DFT results

According to r2SCAN+rVV10, cubic SrCl2(110) grown on monoclinic LaNbO4(110) has a work of separation of 0.748 J/m², a shortest distance across of 2.35 Å and an interface dipole of 0.786 eV.
According to r2SCAN+rVV10, P63/mmc Cr2AlC(0001) on P42/n Zr3Ge(100) has a work of separation of 3.94 J/m², a shortest distance across of 2.30 Å and a contact potential of 1.18 eV.
At the r2SCAN+rVV10 level, Fm-3m LiF(100) on Immm RbO(013), fit 3 shows a work of separation of 0.122 J/m², a shortest distance across of 2.80 Å and an interface dipole of 0.279 eV.
According to r2SCAN+rVV10, hexagonal Nb2GaC(0001) grown on hexagonal SrAg5(0001) has a work of separation of 2.90 J/m², a shortest distance across of 2.79 Å and a contact potential of 0.574 eV.
At the r2SCAN+rVV10 level, I41/amd YSi2(001) on P21/c HfO2(111) (remark: this method failed a lab check: work of separation) shows a work of separation of 0.879 J/m².
According to r2SCAN+rVV10, tetragonal WB(001) grown on hexagonal C(0001) has a work of separation of 0.489 J/m², a shortest distance across of 3.24 Å and a contact potential of 0.397 eV.
At the r2SCAN+rVV10 level, Fm-3m Au(110) on P4/mcc NbTe4(110) shows a work of separation of 0.885 J/m², a shortest distance across of 2.59 Å and a contact potential of 1.09 eV.
According to r2SCAN+rVV10, hexagonal Ta2GaC(0001) grown on cubic SrO(100) (remark: this method failed a lab check: work of separation) has a work of separation of 1.09 J/m².
According to r2SCAN+rVV10, orthorhombic BaCl2(001) grown on monoclinic GdNbO4(010) has a work of separation of 0.440 J/m², a shortest distance across of 2.70 Å and an interface dipole of -0.398 eV.
At the r2SCAN+rVV10 level, monoclinic HfS3(001) grown on cubic In2O3(110) shows a work of separation of 0.521 J/m², a shortest distance across of 2.81 Å and an interface dipole of -0.818 eV.
According to r2SCAN+rVV10, Fm-3m LiF(100) on I4mm BaSrTi2O6(110) [perovskite (100)] has a work of separation of 1.34 J/m², a shortest distance across of 2.10 Å and an interface dipole of -0.650 eV.
According to r2SCAN+rVV10, P42/mnm RuO2(101) on I41/a SrWO4(101) (remark: this method failed a lab check: work of separation) has a work of separation of 0.684 J/m².
According to r2SCAN+rVV10, cubic Y2O3(110) grown on cubic Lu2O3(110) has a work of separation of 3.35 J/m², a shortest distance across of 2.19 Å and an interface dipole of -0.676 eV.
According to r2SCAN+rVV10, Fm-3m PrH2(111) on C2/c Lu2SiO5(10-1) (remark: this method failed a lab check: work of separation) has a work of separation of 1.02 J/m².
According to r2SCAN+rVV10, cubic ZnSe(110) grown on cubic CdTe(110) has a work of separation of 0.149 J/m², a shortest distance across of 2.74 Å and an interface dipole of 0.238 eV.
At the r2SCAN+rVV10 level, hexagonal AlN(10-10) grown on hexagonal LiO(10-10) shows a work of separation of 1.12 J/m², a shortest distance across of 1.84 Å and an interface dipole of 2.26 eV.